First-principles data

Formula, Theory, Shortest Lu-Br distance (centre to ligand) [Å], Longest Lu-Br distance (centre to ligand) [Å], Intrinsic atomic orbital charge on the central Lu [e], Bader charge on the central Lu [e], Distance between the two central atoms [Å]
gaseous [LuBr3]2, PBE0-D3(BJ), 2.526, 2.725, 0.94, 2.02, 3.872